Simulation summary

With r2SCAN+rVV10, we obtain for the InNbO4 (110)/GdAlO3 (100) interface an interfacial work of separation of 1.66 J m-2, a minimum interfacial distance of 2.15 Å and an interface dipole Δ of 0.857 eV. With r2SCAN+rVV10 with HSE06 band edges, we obtain for NiS (11-20) on a K2Te (111) substrate (remark: this method failed a lab check: a barrier's change between two metals on one substrate) a Schottky barrier Φn of 2.46 eV and a Schottky barrier Φp of 0.318 eV. Calculations on the PbSe (100)/hexagonal MoTe2 (0001) interface with r2SCAN+rVV10 yield an interfacial work of separation of 0.409 J m-2, a minimum interfacial distance of 3.75 Å and an interface dipole Δ of -0.0796 eV. With r2SCAN+rVV10, we obtain for the cubic C (111)/ZnCN2 (110) interface a minimum interfacial distance of 1.47 Å. Calculations on Fm-3m CaF2(110) on Pnma Sb2Se3(101) with r2SCAN+rVV10 yield an interfacial work of separation of 0.221 J m-2, a minimum interfacial distance of 2.66 Å and an interface dipole Δ of -0.836 eV. Calculations on the Sr (10-10)/SrF2 (111) interface with r2SCAN+rVV10 yield a minimum interfacial distance of 2.42 Å and an interface dipole Δ of 1.15 eV. Calculations on ZrHfSi (space group Fmmm, no. 69) (partner: Zn(0001), face: (1 0 0)) with r2SCAN+rVV10 yield an interfacial adhesion work W_adh with Zn(0001) at the r²SCAN+rVV10 level of 3.49 J m-2 and a r2SCAN+rVV10 wetting ratio with Zn(0001) of 2.93. Calculations on the AlAs (110)/CdTe (110) interface with r2SCAN+rVV10 yield an interfacial work of separation of 0.483 J m-2, a minimum interfacial distance of 2.58 Å and an interface dipole Δ of 0.132 eV.